DFT results

According to SOGGA11, SrW2Si2C (space group P4/mmm) has an atomic volume of 17.0 Å³/atom.